Computed values

[transition-state theory on r2SCAN+rVV10] β-Si3N4(0001) with 6.0 × 10¹⁴ cm⁻² OH and 6.0 × 10¹⁴ cm⁻² NH, reaction O-H* + HfCp(NMe2)3 → O-Hf(NMe2)3* + CpH (HfCp(NMe2)3 = (cyclopentadienyl)tris(dimethylamido)hafnium), 1.50 nm² cell, gas at 10 Pa (remark: this method missed its lab check on sticking probabilities; an approximate top, which may be no true saddle; the slab has a lower form; with estimated vibrations): log10 of the net rate per site in s⁻¹, ignoring competing reactions (150 °C) = -7.7, log10 of the net rate per site in s⁻¹, ignoring competing reactions (250 °C) = -7.1, log10 of the net rate per site in s⁻¹, ignoring competing reactions (350 °C) = -6.6, log10 of the net rate per site in s⁻¹, ignoring competing reactions (450 °C) = -6.2
[r2SCAN+rVV10] Si(110) surface with each topmost Si atom bonded to one H atom, etch step (*Si)(*SiH)2SiF + HF(g) + HF(g) → (*Si)(*SiH)SiF2 + *SiH2 + HF(g) (HF breaking the Si-Si chain bond, with a second HF as the proton's relay), 1.25 nm² cell: length of the new Si-F bond in the product = 1.62 Å, length of the new Si-H bond in the product = 1.50 Å